First-principles data

r2SCAN+rVV10//rev-vdW-DF2 predicts that the reaction Mo(C6H6)2* → Mo(cyclo[CCHCHCHCHCH])(C6H6)* + H* on Si-terminated tetragonal MoSi2(112) precovered with 15.7 Si per nm² (surface cell area 1.65 nm²) (remark: the same calculation in rev-vdW-DF2 missed its lab check on clean surfaces' barriers; the surface itself rearranges; the layer rearranges into a lower form than its reference; the search may have missed a lower arrangement of the layer; the layer is metastable; the barrier may be too low, as DFT didn't follow the whole path; no saddle, as the path falls straight to the products; the top lies below the separated reactants or products) has a barrier along the proposed path, relative to the adsorbed reactant of -0.04 eV and an energy of the highest point on the proposed path relative to the gas-phase reactant of -1.25 eV.
r2SCAN+rVV10//rev-vdW-DF2 predicts that the bond scission of adsorbed Al(C₂H₅)₂Br that gives Al(C₂H₅)Br* and C₂H₅* on the Al-terminated (110) surface of Al₃Ta (remark: the same calculation in rev-vdW-DF2 missed its lab check; no saddle was found on the path; the top lies below the separated reactants or products) has a barrier along the proposed path, relative to the adsorbed reactant of 0.09 eV and an energy of the highest point on the proposed path relative to the gas-phase reactant of -1.80 eV.
r2SCAN+rVV10//rev-vdW-DF2 predicts that the dissociation of adsorbed ZnCl into adsorbed Zn and Cl on Co(0001) (remark: the same calculation in rev-vdW-DF2 missed its lab check; no saddle was found on the path) has a barrier along the proposed path, relative to the adsorbed reactant of 0.22 eV.
rev-vdW-DF2 gives the reaction SiN(CH3)2* → N(CH3)2* + Si* on Si-terminated tetragonal WSi2(112) (remark: this method missed its lab check; no saddle, as the path falls straight to the products; the top lies below the separated reactants or products) a barrier along the proposed path, relative to the adsorbed reactant of -0.08 eV.
optB88-vdW//rev-vdW-DF2 predicts that the reaction Al(acac)(CH3)2* → Al(acac)(CH3)* + CH3* on Mo(321) (acac: acetylacetonate) (remark: the same calculation in rev-vdW-DF2 missed its lab check; a stray imaginary mode, so a lower structure may lie near; the barrier may be far too high, as the path may not begin at the reactant's lowest pose; no saddle was found on the path) has a barrier along the proposed path, relative to the adsorbed reactant of 0.84 eV and an energy of the highest point on the proposed path relative to the gas-phase reactant of -2.62 eV.
rev-vdW-DF2 gives the reaction Ni(CO)4* → Ni(CO)3* + CO* on Al/Ni-terminated NiAl(110) precovered with 2.1 C2H5 per nm² (surface cell area 0.94 nm²) (remark: this method missed its lab check on clean surfaces' barriers; an adsorbed state may be short-lived; no saddle was found on the path) a barrier along the proposed path, relative to the adsorbed reactant of 0.06 eV.
RPBE//rev-vdW-DF2 predicts that the reaction Al(CH3CH(CH2)CH3)2(CH3)* → Al(CH3CH(CH2)CH3)2* + CH3* on Al-terminated Al3Ti(110) (remark: no saddle, as the path falls straight to the products; further bonds break past the saddle; the reactant is unbound in this method, so this means little) has a barrier along the proposed path, relative to the adsorbed reactant of 0.02 eV.
r2SCAN+rVV10//rev-vdW-DF2 predicts that the elementary step NiF* → Ni* + F* on Ni/Si-terminated NiSi(111) (remark: the same calculation in rev-vdW-DF2 missed its lab check; a bond is so stretched that an adsorbate may be little more than its pieces; no saddle was found on the path) has a barrier along the proposed path, relative to the adsorbed reactant of 0.00 eV.
RPBE//rev-vdW-DF2 predicts that Al(CH₃)₂BrCl* dissociation to Al(CH₃)₂Br* + Cl* on the (110) face of the γ phase of TiAl, Al-terminated (remark: no saddle, as the path falls straight to the products) has a barrier along the proposed path, relative to the adsorbed reactant of 0.92 eV.
optB88-vdW//rev-vdW-DF2 gives the reaction SiIN(C(CH3)(NCH(CH3)2))(CH(CH3)2)* → iPr-amd* + SiI* on Co/Si-terminated CoSi(100) (iPr-amd: N,N'-diisopropylacetamidinate) (remark: the same calculation in rev-vdW-DF2 missed its lab check; no saddle, as the path falls straight to the products) a barrier along the proposed path, relative to the adsorbed reactant of 0.08 eV.
RPBE//rev-vdW-DF2 predicts that the bond scission of adsorbed Ru(CH₃)Cl(CO)₃ that gives RuCl(CO)₃* and CH₃* on the Al-terminated (100) surface of RuAl (remark: no saddle, as the path falls straight to the products) has a barrier along the proposed path, relative to the adsorbed reactant of 0.29 eV.
optB88-vdW//rev-vdW-DF2 predicts that the surface reaction SiH₃F_ads → SiH₂F_ads + H_ads on single-crystal Ir(211) (remark: the same calculation in rev-vdW-DF2 missed its lab check; it probably has a faster way to split; no saddle was found on the path) has a barrier along the proposed path, relative to the adsorbed reactant of 0.01 eV and an energy of the highest point on the proposed path relative to the gas-phase reactant of -0.38 eV.
optB88-vdW//rev-vdW-DF2 gives MoO₂(NH₂)Cl* → MoO₂(HCl)(NH)* on the Mo/N-terminated β-Mo₂N(001) surface (remark: the same calculation in rev-vdW-DF2 missed its lab check; the program warned about an electronic state; probably too high; no saddle, and the path may rise further; the top lies below the separated reactants or products) a barrier along the proposed path, relative to the adsorbed reactant of 2.68 eV.
optB88-vdW//rev-vdW-DF2 predicts that the bond scission of adsorbed Co(CH₂CHCH₂)(CO)₂ that gives Co(CH₂CHCH₂)(CO)* and CO* on the Si-terminated (111) surface of CoSi₂ (remark: the same calculation in rev-vdW-DF2 missed its lab check; no saddle, as the path falls straight to the products) has a barrier along the proposed path, relative to the adsorbed reactant of 0.28 eV.